DFT results

We ran r²SCAN on HSE06 geometries on interstitial titanium in 4H-silicon carbide in P6₃mc, hexagonal (4H phase, net charge +2, total spin 1, nearly C_3v-symmetric defect) and found that its net unpaired spin on all carbon atoms combined is 0.55 electrons, its net unpaired spin on all silicon atoms combined is 0.36 electrons and its net unpaired spin on all titanium atoms combined is 1.09 electrons.